DFT results

DFT-r2SCAN gives CrPt5 in P4/mmm, No. 123 a magnetic moment per atom of 0.39 μB/atom. DFT-r2SCAN gives Ru5Ir6Co in Immm, No. 71 a magnetic moment per atom of 0.19 μB/atom. DFT-r2SCAN gives the (10-10) surface of Fe7Co2 in P-3m1 (6.9 Å film) a magnetic moment per atom of 2.61 μB/atom. HSE03 predicts that a RuCo2CuAl4(100) slab in I4/mmm, No. 139 (7.9 Å thick layer) has a magnetic moment per atom of 0.29 μB/atom.